DFT results

| Formula | Symmetry | Case | Theory | Remark | Result |
|---|---|---|---|---|---|
| W<sub>2</sub>VCrN<sub>4</sub> | Pmm2, orthorhombic | +2% [100] uniaxial strain | optB88-vdW | - | electronic density of states near the Fermi level (within about 0.4 eV) 0.553 states/eV per atom |
| NiAuAg<sub>6</sub>In<sub>4</sub> | Cm, monoclinic | -2% isotropic strain within the (010) plane | DFT-PBEsol | - | electronic density of states near the Fermi level (within about 0.4 eV) 0.346 states/eV per atom; energy difference ΔE with respect to the unstrained lattice 7.074 meV/atom; avg. in-plane stress (+ = tension) -3.357 GPa |
| Pb<sub>2</sub>Ge<sub>5</sub>Si<sub>5</sub> | P3m1, trigonal | - | LAK | - | electronic density of states near the Fermi level (within about 0.4 eV) 0.059 states/eV per atom |
| Be<sub>2</sub>NiZnAl<sub>2</sub> | Pm, monoclinic | at a pressure of 12 GPa | DFT-PBEsol | - | electronic density of states near the Fermi level (within about 0.4 eV) 0.303 states/eV per atom |
| Zr<sub>4</sub>S<sub>3</sub>Se<sub>3</sub>Te<sub>2</sub> | Pm, monoclinic | in the Mo<sub>4</sub>S<sub>3</sub>Se<sub>3</sub>Te<sub>2</sub> lattice | DFT (LDA) | - | electronic density of states near the Fermi level (within about 0.4 eV) 0.700 states/eV per atom |
| Ga3B3N5As | P3m1 | - | PBE+D3(BJ) | doubtful | electronic density of states near the Fermi level (within about 0.4 eV) 0.113 states/eV per atom |
| Ti<sub>3</sub>Mo<sub>3</sub>C<sub>2</sub>N<sub>4</sub> | P-3m1, trigonal | shear strain of +3.6% between the [11-20] and [1-100] directions | DFT-PBEsol | - | electronic density of states near the Fermi level (within about 0.4 eV) 0.458 states/eV per atom; energy difference ΔE with respect to the unstrained lattice 6.633 meV/atom; shearing stress 5.893 GPa |
| Ti<sub>2</sub>PdSi<sub>3</sub> | C222, orthorhombic | in the Ti<sub>2</sub>GeSi<sub>3</sub> lattice | DFT-PBEsol | - | electronic density of states near the Fermi level (within about 0.4 eV) 0.741 states/eV per atom |